We ran r2SCAN on r2SCAN+rVV10 geometries on a C atom (in C3H8N; bonded to 3 H and C) of reacted Zr(NEtMe)4 (split into C9H24N3Zr (on O and Si) and C3H8N (on Si)) on SiO2 (amorphous, dried, strained and exposed Si, free OH: 1.4/nm²) (coverage 0.69 per nm²) (remark: one small patch, and a learned potential made the glass; the surface is metastable, as it has a lower form; other products may be lower) and found that its ground-state QTAIM charge of C is 0.04 e, its C Bader charge (core-hole state, incl. hole charge) is -1.12 e and its change in adsorbate Bader electron population from the ground state to the core-hole state (overestimates electron transfer) is 0.08.